At the RPA@r²SCAN level, Rh2VTa [P4/mmm] shows a VRh–TaRh mixing energy (P4/mmm endmembers as reference) of -8.575 meV atom⁻¹.